First-principles data

| Crystal | Space group | Case | Method | Remark | Result |
|---|---|---|---|---|---|
| theta-Al2O3 | C2/m | F on O's site next to F on O's site, charge +1, spin 1/2, on the O site with 3 Al at a mean 1.83 Å and the O site with 3 Al at a mean 1.79 Å, about C1 symmetry, nucleus: O with 3 Al at 1.75 to 1.86 Å, 3.39 Å from the atom with the most spin | r²SCAN on HSE06 geometries | this charge is never the stable one | ¹⁷O quadrupolar coupling constant C_Q 2.92 MHz; net spin within the atom's Voronoi cell 0.057 electrons |
| HfSiO4 | I41/amd | Ti on Hf's site next to a vacancy of Si, charge -3, spin 1/2, about Cs symmetry, nucleus: O with 2 Hf at 2.05 to 2.12 Å and 1 O at 2.21 Å, with the most spin | r²SCAN on HSE06 geometries | - | ¹⁷O quadrupolar coupling constant C_Q -14.0 MHz; net spin within the atom's Voronoi cell 0.838 electrons |
| monoclinic ZrO2 | - | (C(O)–Mg(Zr)) defect complex, charge -1, spin 1/2, on the O site with 3 Zr at a mean 2.09 Å, about C1 symmetry, nucleus: O with 4 Zr at 2.05 to 2.28 Å, 2.59 Å from the atom with the most spin | r²SCAN on HSE06 geometries | this charge is never the stable one | ¹⁷O quadrupolar coupling constant C_Q -1.07 MHz; net spin within the atom's Voronoi cell 0.021 electrons |
| ordered Hf0.5Zr0.5O2 | Pc, monoclinic | (W(Hf)–V(Hf)) defect complex, polar orthorhombic phase, Hf and Zr in alternate (001) planes, charge -3, spin 1/2, about C1 symmetry, nucleus: O with 1 W at 1.82 Å and 1 Zr at 2.13 Å, 1.82 Å from the atom with the most spin | r²SCAN on HSE06 geometries | - | ¹⁷O quadrupolar coupling constant C_Q 3.03 MHz; net spin within the atom's Voronoi cell 0.064 electrons |
| monoclinic HfO2 | P21/c | Ca on Hf's site next to a vacancy of O, charge -1, spin 1/2, on the O site with 3 Hf at a mean 2.08 Å, about C1 symmetry, nucleus: O with 3 Hf at 2.06 to 2.11 Å, 2.11 Å from the atom with the most spin | PBEsol on HSE06 geometries | the sign means little, as η is near 1 | ¹⁷O quadrupolar coupling constant C_Q -1.13 MHz |
| alpha-quartz SiO2 | - | Tc(Si), charge +1, spin 1, about C2 symmetry, nucleus: O with 2 Si at 1.60 to 1.62 Å, 3.98 Å from the atom with the most spin, mean of 2 alike | r²SCAN on HSE06 geometries | - | ¹⁷O quadrupolar coupling constant C_Q -5.16 MHz; net spin within the atom's Voronoi cell 0.004 electrons |
| beta-Ga2O3 | C2/m | Ca on Ga's site next to Fe on Ga's site, charge +1, spin 3/2, on the Ga site with 6 O at a mean 2.00 Å and the Ga site with 6 O at a mean 2.00 Å, about C1 symmetry, nucleus: O with 1 Fe at 1.74 Å, 1 Ga at 1.92 Å and 1 Ca at 2.28 Å, 1.74 Å from the atom with the most spin | r²SCAN on HSE06 geometries | the ground state is unsure | ¹⁷O quadrupolar coupling constant C_Q -6.14 MHz; net spin within the atom's Voronoi cell 0.259 electrons |
| rutile (TiO2) | - | Co(Ti), charge 0, spin 1/2, about C1 symmetry, nucleus: O with 3 Ti at 1.92 to 2.01 Å, 4.05 Å from the atom with the most spin | HSE06 | a lower, rearranged state exists; the sign means little, as η is near 1 | ¹⁷O quadrupolar coupling constant C_Q 1.70 MHz; quadrupole asymmetry parameter 0.94 |